First-principles data

Formula & Symmetry & System & Method & Remark & Result \\
\hline
silicon carbide (SiC) & F-43m, No. 216 & Sc_Si substitutional defect at a 90° Shockley partial with Si core, Burgers vector 1/6⟨112⟩, line along ⟨110⟩, glide plane (111), core structure: glide set, with the double-period reconstruction, one defect per 12.3 Å of line & HSE06 on r²SCAN geometries & the same calculation in r2SCAN missed its lab check in Si & dislocation binding energy with the Fermi level at the middle of the band gap, positive if attractive, defect charge -1 in the bulk and +1 at the dislocation core 2.52 eV; defect–dislocation interaction energy at defect charge q = 0, with attraction counted as positive 2.70 eV; defect–dislocation interaction energy at defect charge q = -1, with attraction counted as positive 1.48 eV \\
C2 adsorbed on Ru/Si-terminated CsCl-type RuSi(110) precovered with 12.3 Si per nm² & - & 0.97 nm² cell & r²SCAN+rVV10//rev-vdW-DF2 & the same calculation in rev-vdW-DF2 missed its lab check on clean surfaces; the surface itself rearranges & formation energy with CH4(g) and H2(g) as reference states 4.15 eV; ΔE_ads relative to the clean surface (positive = weaker adsorption) -0.62 eV \\
a-In-Zn-O (cation ratio In:Zn = 1:5) & - & O atom (bonded to 4 Zn; 3.58 Å from the defect) at an O vacancy holding one H (charge -1; as H on metal; the missing O was bonded to 4 Zn; nearest metals Zn at 1.7 Å, Zn at 1.8 Å, Zn at 1.9 Å, Zn at 2.1 Å and Zn at 3.2 Å) & r²SCAN & such values missed their lab check; a learned potential made the glass; it may ionize in a larger cell; metals trap two of the electrons, and in HSE06 such forms are almost never as stable as charge +1 & NQCC C_Q for ¹⁷O -1.83 MHz; ηQ 0.42 \\
hydroxylated m-HfO2(001), 7.6 OH nm⁻² in bridging sites & - & one impact of a neutral 25 eV Ar atom, incident along the normal, aimed at a point 0.1 Å from the highest Hf atom, on a line that passes 1.83 Å from O at the top and 1.78 Å from O 0.3 Å below the top, slab at 0 K, depths below the host's highest atom, negative above it & r²SCAN molecular dynamics & one trajectory, not a mean & potential energy change ΔV at 1.2 fs along the trajectory -0.03 eV; potential energy change ΔV at 7.1 fs along the trajectory -0.01 eV; potential energy change ΔV at 13 fs along the trajectory 0.31 eV; potential energy change ΔV at 18.9 fs along the trajectory 1.90 eV; potential energy change ΔV at 26.3 fs along the trajectory 11.39 eV; potential energy change ΔV at 30.5 fs along the trajectory 19.52 eV \\
reaction Ir(cod)(Cp)* → Ir(cyclo[CCHCHCHCH])(cod)* + H* on Ir(211) precovered with 7.7 O per nm² & - & 1.82 nm² cell, cod: 1,5-cyclooctadiene & optB88-vdW//rev-vdW-DF2 & the same calculation in rev-vdW-DF2 missed its lab check on clean surfaces' barriers; the barrier may be too low, as DFT didn't follow the whole path & activation barrier relative to the adsorbed reactant 0.65 eV \\
α-alumina & - & Ag(Al) center, charge +1, spin 1/2, about C1 symmetry, nucleus: Al with 6 O at 1.82 to 1.99 Å, 2.85 Å from the atom with the most spin & DD-PBE0 on HSE06 geometries & - & ²⁷Al CQ -2.32 MHz; spin-up minus spin-down electron count in the atom's Voronoi cell -0.003 electrons \\
ordered Hf0.5Zr0.5O2 & Pc, No. 7 & (W(Hf)–Al(Hf)) defect complex, polar orthorhombic phase, Hf and Zr in alternate (001) planes, charge -2, spin 3/2, about C1 symmetry, nucleus: Zr with 7 O at 2.04 to 2.24 Å, 3.39 Å from the atom with the most spin & PBEsol on HSE06 geometries & hardly checked against measurements for such a metal; the isotropic part is numerically unsure by about 3 MHz; the isotropic part lacks core polarization & ⁹¹Zr Fermi contact term A_iso -7.60 MHz \\
missing As atom near the interface of a HfO2 film on GaAs(110) & - & 5.0 Å into the GaAs from interface 1, the upper (110) face of GaAs against HfO2, at a site bonded to 4 Ga & HSE & one site in one model; one charge is only metastable; the defect moves or rebonds away from this site; this method missed its lab check & ε(-1/-2) − E_VBM, GaAs 1.27 eV; depth of the (-1/-2) level below the GaAs conduction band minimum -0.02 eV; ε(-1/-2) − E_VBM, a-HfO2 4.70 eV; separation between the amorphous HfO2 conduction-band edge and the -1/-2 trap level, EC − Et 0.86 eV \\
a-In–Ga–Zn–O with cation ratio In:Ga:Zn = 2:1:3 & - & O atom (bonded to 2 Ga and 2 Zn; 3.30 Å from the defect) at an O vacancy (charge 0; the missing O was bonded to 1 In, 1 Ga and 1 Zn; nearest metals Ga at 1.7 Å, Zn at 1.7 Å, In at 2.2 Å, In at 3.0 Å and Zn at 3.3 Å) & HSE06 on r²SCAN geometries & such values missed their lab check; a learned potential made the glass & NQCC C_Q for ¹⁷O -2.76 MHz \\
zinc blende indium phosphide & F-43m, No. 216 & Pd(In) center, net spin 3 μB at charge 0 and 2 μB at charge -1 & HISS & the spin is unsure; this method missed its lab check & (0/-) CTL above the VBM 0.77 eV; (0/-) CTL below the CBM 0.95 eV \\
GaN(0001) with 75% of the surface Ga atoms terminated by NH2 and 25% by NH3, after adsorption of 3.8 HF/nm² & - & 1.05 nm² cell & r²SCAN+rVV10 & the polar slab has an unscreened field & pre-modification mean Bader charge of surface Ga that becomes bonded to 1 added F 1.68 e; q_Ga from Bader analysis, averaged over surface Ga with 1 bonded added F, after modification 1.77 e; ⟨d(Ga–N)⟩ of the intact back bonds before modification for surface Ga bonded to 1 of the added F atoms 1.949 Å; avg. Ga-N back bond length, modified surface, intact bonds, surface Ga with 1 added F 1.925 Å \\
aluminum arsenide (AlAs) & F-43m, No. 216 & knocked-on aluminum atom, bonded to 4 As, 144-atom cell at 0 K, kicked along [0.34 0.92 -1], 49° from pointing at a bonded neighbour, on a line that passes 1.0 Å from the Al atom 3.9 Å ahead, one trajectory after a recoil of 9.95 eV & RPBE on r²SCAN geometries & not checked against measurements & stored energy E_stored of the displacement damage after structural relaxation 4.70 eV \\